Calculated properties

Li8TlPb2BiO12 (P2) by r²SCAN => calculated E_g 1.4 eV